Calculated properties

anatase TiO2 with 1 In for Ti and 1 Ta for Ti in 8 formula units, lowest arrangement found, stress-free, space group P-42m by HSE06 on r2SCAN+rVV10 geometries (remark: not checked against measurements; its symmetry isn't settled) -> theoretical VBM–CBM gap 3.60 eV
Li and Ti co-doped wurtzite GaN (4.17% and 8.33% of cation sites, respectively), stress-free, Ga42Ti4Li2N48 SQS supercell, one configuration by HSE06 (remark: this method missed its lab check) -> theoretical VBM–CBM gap (counting any defect levels) 2.95 eV
the gas-phase reaction SiCl3(CH2CH2CH3) + Si(OH)2(OSiH3)2 → Si(OH)(OSiH3)2(OSiCl2(CH2CH2CH3)) + HCl, second reactant: a molecular model of a geminal silanol; surface modeled: silica by ωB97X-D3(BJ) -> singlet TS entropy relative to isolated reactants (T = 298 K, p = 1 bar) -230.4 J/(mol K), zero-point energy correction to the activation enthalpy from separated reactants (singlet pathway) 2.4 kJ mol⁻¹
Si(111) with one H bonded to every outermost Si atom, etch step (*Si)3SiF + HF(g) → (*Si)2SiF2 + *SiH (HF breaking the Si-Si back bond), 1.15 nm^2 surface supercell by r2SCAN+rVV10 (remark: this method missed its lab check on barriers) -> activation energy from the adsorbed state 1.75 eV, relative energy of the transition state, with the separated reactants as zero 1.46 eV, reverse activation energy 2.11 eV